Simulation summary

At the PBEsol level, Ba4Cu4SSe4Te (No. 2) shows an average electron effective mass of 0.24 m_0.
At the GLLB-SC level, C12O12Ru4S4 (I-43m) (at 1.5 GPa) shows an average electron effective mass of 3.76 m_0.
According to PBEsol, La2NaS4Tl (No. 10) (remark: doubtful) has an average electron effective mass of 0.85 m_0.
According to LDA, AgS2Y (No. 160) has an average electron effective mass of 0.59 m_0.
At the HSE06 level, cubic calcium metasilicate perovskite (No. 221) (under 3 GPa) shows an average electron effective mass of 0.38 m_0.
At the r²SCAN level, LiSr2AgP2 (P-6m2) shows an average electron effective mass of 0.42 m_0.
According to rVV10, C4H6 (C2/m) (-2.25% biaxial strain in the (001) plane, other dimensions held) has an average electron effective mass of 0.67 m_0.
According to PBEsol, FeSi2 (Cmce) (-1% biaxial strain in the (010) plane) (remark: doubtful: two programs disagree under PBEsol) has an average electron effective mass of 4.79 m_0.
According to r²SCAN, F6HgMgRb2 (No. 225) has an average electron effective mass of 0.62 m_0.
At the r²SCAN+rVV10 level, C22H12Te4 (No. 2) (remark: doubtful) shows an average electron effective mass of 2.87 m_0.
At the r²SCAN level, Al4AsGaN2P4 (No. 8) shows an average electron effective mass of 0.42 m_0.
According to LDA, RbKCdO2 (I4mm) (+3% biaxial strain in the (001) plane) has an average electron effective mass of 0.61 m_0.
At the r²SCAN level, Hf2TiSiO8 (P2/m) (remark: doubtful) shows an average electron effective mass of 1.39 m_0.
According to HSE06, CaGeLi2Se4 (No. 121) has an average electron effective mass of 0.36 m_0.
According to r²SCAN+D3(BJ)-ATM, C20H14N2 (No. 2) has an average electron effective mass of 2.96 m_0.
According to PBEsol, minrecordite (C2CaO6Zn) has an average electron effective mass of 1.02 m_0.